DFT results

TASK gives zinc-blende BeSe (F-43m) an effective mass of electrons of 0.34 mₑ.

r²SCAN predicts that the (100) facet of Pb3 Se1 Sn2 Te4 (I4/mmm) (slab thickness = 4.5 Å) has a surface formation energy of 0.19 J/m².

GGA-PBEsol gives intermetallic Ni$_3$AgAl$_4$ (P4/mmm) an elastic constant C$_{33}$ of 180.0 GPa, an elastic constant C$_{44}$ of 89.12 GPa, a Voigt-Reuss-Hill Poisson ratio ν$_{VRH}$ of 0.311, an aggregate compressional wave velocity V$_P$ of 6.088 km/s, a v$_t$ (polycrystal) of 3.188 km/s and a Θ$_D$ (elastic) of 454.3 K.

HSE12s predicts that the (100) surface of YZrGe (P4/nmm) (12.4 Å film) has a work function of 3.53 eV.

SG4 predicts that the (10-10) surface of Y2Zn6Ge3 (P-62m) (12.9 Å film) has a D(E) averaged from about 0.2 eV below to about 0.2 eV above E$_F$ of 0.382 states/eV per atom.

HSE predicts that the (100) facet of ScFeSi (scandium iron silicide) (I4/mmm) (slab thickness = 7.7 Å) (remark: doubtful) has a work function of 4.08 eV.

optPBE-vdW predicts that W$_\text{Ga}$ in MAX-phase Ti$_2$GaC (site fraction 1/8) (remark: doubtful: it includes the strain energy of another functional's geometry) has a substitutional energy of 2.78 eV.

r²SCAN gives MgCd$_4$Se$_5$ (magnesium cadmium selenide) (Cm) a direction-averaged hole mass m$_h$ (harmonic mean) of 0.344 mₑ.

PET-OMat-S (machine-learned potential) predicts that the (101) facet of intermetallic Ti$_5$CuAl$_4$ (P4/mmm) (slab thickness = 8.3 Å) has a surface formation energy of 1.91 J/m².

GGA-PBEsol gives Ca2Ru4B2SnSi3 (I4mm) a formation energy per atom of -0.51 eV/atom.

optB88-vdW gives the (110) facet of intermetallic Ti$_4$TaAl$_5$ (P2/m) (slab thickness = 7.7 Å) a work function of 4.06 eV.

TASK gives a (001) surface slab of Ce1 Cl1 Te1 (roughly 8 angstroms thick) a D(E) averaged from about 0.2 eV below to about 0.2 eV above E$_F$ of 1.778 states/eV per atom, a spin polarisation near the Fermi level of 100 % and a largest atomic spin magnetic moment of 1.039 Bohr magnetons.